With LAK with a full core hole on r²SCAN geometries, we obtain for an O atom (neighbours Ga at 1.82 Å (which has 4 O), In at 2.08 Å (5 O), In at 2.18 Å (5 O)) in underdense amorphous InGaZnO4 of density 4.75 g/cm³ (sample 1, generated by quenching, no defect introduced, smeared by 1 eV, energy axis anchored to the peak position measured for ZnO) (remark: not checked against measurements; a learned potential made the glass) a peak cross-section of the O K-edge absorption (1st of 4 peaks) of 0.79 Mb, a peak cross-section of the O K-edge absorption (2nd of 4 peaks) of 0.93 Mb, a peak cross-section of the O K-edge absorption (3rd of 4 peaks) of 0.64 Mb and a peak cross-section of the O K-edge absorption (4th of 4 peaks) of 0.54 Mb.

Calculations on an O atom (neighbours Zn at 1.89 Å (which has 4 O), In at 2.04 Å (5 O), In at 2.05 Å (5 O)) in amorphous In-Ga-Zn-O (In:Ga:Zn = 4:2:3) (sample 3, generated by quenching, no defect introduced, smeared by 1 eV, energy axis anchored to the peak position measured for ZnO) with r²SCAN with half a core hole (remark: not checked against measurements; a learned potential made the glass) yield a peak cross-section of the O K-edge absorption (1st of 6 peaks) of 0.78 Mb, a peak cross-section of the O K-edge absorption (2nd of 6 peaks) of 0.88 Mb, a peak cross-section of the O K-edge absorption (3rd of 6 peaks) of 0.90 Mb, a peak cross-section of the O K-edge absorption (4th of 6 peaks) of 0.87 Mb, a peak cross-section of the O K-edge absorption (5th of 6 peaks) of 0.44 Mb and a peak cross-section of the O K-edge absorption (6th of 6 peaks) of 0.40 Mb.